Simulation summary

Task: estimate the BEEF-vdW result for Mg4Au2In [R-3m].
Answer: average volume per atom 21 Å³ per atom